With evGW0@PBEsol, we obtain for a neutral Mg interstitial (Mg_i) in MgCd5S2Te4 [Cm] (simulation box of 24 atoms) a computed widest gap near the Fermi level of 1.105 eV and a computed gap between filled and empty levels of 1.105 eV.

Calculations on ZrCuGaSe3(010) surface [Cmcm] (film 13.4 angstroms in thickness) with r2SCAN yield an ionization energy of 4.71 eV.

Calculations on a (100) film of Rb3NiO2 (about 9 Å thick, with K for the outermost Rb) with optB88-vdW yield a largest spin moment on one atom of 0.803 μB.

With r2SCAN, we obtain for SrRuFeGe2(100) surface [I-4m2] (film 6.1 angstroms in thickness) a work function of 3.56 eV.

Calculations on Cd6SeTe5 [P1] with HSE06 yield a computed widest gap near the Fermi level of 1.408 eV and a computed gap between filled and empty levels of 1.408 eV.

With PBEsol, we obtain for a (11-20) thin film of TiAuAl (approx. thickness 11 Å, Ga instead of the outermost Al) a magnetic moment of 0.04 μB per atom.

Calculations on a Se dopant on an O site (Se_O) in tetragonal rutile VO2 (with 6.25% selenium) with PBEsol (remark: doubtful: the cell isn't fully relaxed) yield a density of states within about 0.4 eV of the Fermi level of 0.503 states/eV per atom, a spin polarisation near the Fermi level of 37.90 %, a net spin moment of the cell of 3.795 μB and a largest spin moment on one atom of 1.034 μB.

Calculations on SrAuAs(11-20) surface [P-6m2] (film 8.9 angstroms in thickness) with WC (remark: doubtful: it includes the strain energy of another functional's geometry) yield a surface energy of 0.98 J/m².